Computed values

## NbPdGe [P-62m], neutral Ge-on-Pd antisite, 27-atom cell
r²SCAN results
DOS within ~0.4 eV of E$_{F}$: 0.604 states/eV per atom

## Ba$_{6}$SSe$_{3}$Te$_{2}$ [C2/m], neutral barium vacancy (next to 2 S, 3 Se and 1 Te), vs. pure elements, 36 atoms/cell
MACE-MPA-0 (machine-learned potential) results
formation enthalpy: 4.1 eV